Computed values

compound  symmetry  method  result
chalcopyrite CdSiAs2  I-42d  AMSET (on r2SCAN's bands)  μ$_e$ in the photovoltaic cell 2395.4 cm² V⁻¹ s⁻¹; μ$_h$ in the photovoltaic cell 368.2 cm² V⁻¹ s⁻¹
ThLa$_3$H$_8$(111)  Pm-3m, No. 221  DFT-r2SCAN  work function φ 2.48 eV